Computed values

Crystal, Symmetry, System, Functional, Remark, Result
wurtzite GaN, P63mc, "Ca on Ga's site next to Sc on Ga's site, charge +1, spin 1, about Cs symmetry, nucleus: Ga with 4 N at 1.92 to 1.96 Å, 1.96 Å from the atom with the most spin, mean of 2 alike", DD-PBE0 on HSE06 geometries, -, e²qQ/h for ⁶⁹Ga 20.6 MHz; ∫(ρ↑ − ρ↓) dV over the atom's Voronoi cell -0.007 electrons
beta-gallia, -, "complex of Be replacing Ga and a Ga vacancy, charge -1, spin 1/2, on the Ga site with 4 O at a mean 1.84 Å and the Ga site with 6 O at a mean 2.00 Å, about C1 symmetry, nucleus: Ga with 5 O at 1.87 to 1.99 Å, part of the defect, 3.3 Å from the atom with the most spin", PBEsol on HSE06 geometries, "this charge is never the stable one; the ground state is unsure; the sign means little, as η is near 1", e²qQ/h for ⁶⁹Ga 29.3 MHz
α-aluminium oxide, "R3̄c, no. 167", "complex of Ga replacing Al and Y replacing Al, charge -1, spin 1/2, about C1 symmetry, nucleus: Ga with 4 O at 1.88 to 2.23 Å, part of the defect and with the most spin", hybrid DFT (HSE06), "this charge is never the stable one; the sign means little, as η is near 1", e²qQ/h for ⁶⁹Ga 29.0 MHz; quadrupole asymmetry parameter 0.95